Calculated properties

formula & case & method & remark & result \\
\hline
a 4-atom Pd cluster on TiN(111), with a full layer of F in the places of the next N & lowest heaped or upright form & r2SCAN+rVV10 & an idealized termination & shortest Pd-Pd distance within the cluster 2.53 Å; shortest distance to a surface F atom 2.46 Å; net Bader charge on the cluster 0.29 e; net Hirshfeld spin moment on the cluster 2.1 μB; adhesion energy against the free cluster frozen in this shape (positive if bound) 0.89 eV \\
a 2-atom Pd cluster on α-cristobalite SiO2(101) with 2.4 OSiMe3 and 2.4 OH per nm² & lowest flat-lying form & r2SCAN+rVV10 & may include a change of the surface itself; an atom lies within the surface & shortest Pd-Pd distance within the cluster 2.60 Å; shortest distance to a surface H atom 1.85 Å; net Bader charge on the cluster -0.05 e; net Hirshfeld spin moment on the cluster 0.0 μB; adhesion energy against the free cluster frozen in this shape (positive if bound) 2.57 eV \\